DFT results

* magnesium cadmium zinc oxide (Mg2CdZnO4) [P3m1]: LDA calculated widest gap in the density of states around EF 0.808 eV, calculated occupied-unoccupied gap 0.808 eV
* zinc chloride (ZnCl2) [Pna21], (0 1 0) surface, slab thickness = 11.7 Å: HSE06@PBE electron affinity (EA) 3.49 eV
* mercury sulfide (HgS) [P63mc], (10-10) surface, slab thickness = 3.6 Å: PBEsol mean nearest-neighbor separation 2.360 Å, vertical distance between the film's topmost and bottommost nuclei 3.651 Å, smallest interatomic separation 2.287 Å
* thallium yttrium sulfide (TlYS2) [R-3m], (11-20) surface, slab thickness = 4.0 Å: r2SCAN ionisation energy 5.70 eV
* cesium iodide (CsI) [Fm-3m], (1 1 0) surface, slab thickness = 8.3 Å: PBE surface formation energy 0.14 J/m2
* tungsten molybdenum oxide (WMoO6) [Pmn21], two-dimensional (2D) nanosheet, 1-layer slab: PBE (remark: doubtful) electron affinity (EA) 6.91 eV
* Si4SnGe3 [P-43m]: PBE ΔHf 0.08 eV atom⁻¹
* Ga2NP [P3m1]: PBEsol a-axis length 3.514 Å, c-axis lattice parameter 17.34 Å
* SnGe2N4 [I-42d]: optB88-vdW (remark: doubtful) hole conductivity effective mass (directional harmonic mean) 1.698 m_e
* MoGaAs [I4mm], (100) surface, 6.6 Å film: r2SCAN (remark: doubtful: it includes the strain energy of another functional's geometry) surface formation energy 1.91 J/m2
* Au-Ag compound Au4Ag [R-3m], (10-11) surface, slab thickness = 7.4 Å: PBEsol calculated band gap 0.00 eV
* gallium aluminum antimonide (GaAlSb2) [R3m]: PBE+D3(BJ) ΔHf -0.11 eV atom⁻¹
* lead bismuth telluride (Pb2Bi2Te5) [P-3m1], neutral lead interstitial (Pb_i), 36-atom supercell, elemental reference states: rVV10 E_f 0.43 eV
* Si2CGe(11-20) slab [R3m], slab thickness = 3.4 Å: r2SCAN ionisation energy 5.02 eV
* hafnium zirconium carbide (Hf2ZrC3) [P-3m1], (10-10) surface, slab thickness = 8.5 Å: PBE density of electronic states g(E) within roughly 0.2 eV on either side of the Fermi level 0.643 states/eV per atom
* barium germanide (BaGe3) [P63/mmc], (10-11) surface, slab thickness = 3.8 Å: PBE ionisation energy 3.66 eV
* CoNiGeSi(0 1 0) slab [Pmc21], slab thickness = 11.6 Å: PBE work function 4.24 eV
* Nb-Mn compound NbMn, (010)-oriented film, thickness ≈ 11 Å, indexed as {110} in the underlying cubic cell: RPBE (remark: doubtful) density of electronic states g(E) within roughly 0.2 eV on either side of the Fermi level 0.953 states/eV per atom, spin polarisation in the vicinity of the Fermi level 12.54 %, maximum site-projected spin moment 2.305 μ_B
* NiAs-type CrTe [P63/mmc], (11-20) surface, 8.1 Å film: PBEsol magnetic moment 1.89 Bohr magnetons per atom
* gallium aluminum nitride (GaAl3N4) [Pmc21], neutral vacant nitrogen site (VN) (site 1 of 4), supercell size: 32 atoms: HSEsol (remark: doubtful) total magnetization of the cell 0.500 μ_B, maximum site-projected spin moment 0.047 μ_B
* Cd4Mg3HgS4Se4 [P3m1]: PBE (remark: doubtful: it includes the strain energy of another functional's geometry) ΔHf -0.80 eV atom⁻¹
* aluminum selenide (Al2Se3) [R3], neutral vacant aluminum site (VAl) (3-fold site), supercell size: 30 atoms: PBEsol (remark: doubtful: the cell, or its vacuum, may be too small for this result) calculated widest gap in the density of states around EF 0.960 eV [experiment: undoped Al2Se3 (defect wurtzite, P63mc): band gap 3.1 eV (300 K)]
* TiSiC2 [R3m], neutral Ti interstitial, 28-atom cell: HSE03 calculated widest gap in the density of states around EF 0.662 eV, calculated occupied-unoccupied gap 0.000 eV
* vanadium niobium oxide (VNbO4) [Imm2], (1 0 0) surface, slab thickness = 6.0 Å: PBE surface formation energy 0.41 J/m2